DFT results

## Sb2STe2 [R3m], +2.25% biaxial strain in the (0001) plane
HSE06@PBE results
calculated minimum direct band gap: 0.452 eV

## ordered InP0.5As0.5 [Pmn21]
r2SCAN results
lattice constant a: 4.249 Å
b-axis lattice constant: 8.503 Å
lattice constant c: 5.996 Å
density: 5.144 g/cm^3
mean NN distance: 2.578 Å